Simulation summary

[MS-PBEl] Cs2PbCrCl6 [I4/m], Bi substituting for Pb, 1 in 4 (remark: doubtful: it includes the strain energy of another functional's geometry): substitution energy E_sub = 1.36 eV
[SevenNet-0+D3(BJ) (machine-learned potential)] 3R-ScCuO2, Pt atom occupying a Cu lattice site (Pt_Cu), 1 in 7: substitution energy E_sub = 1.02 eV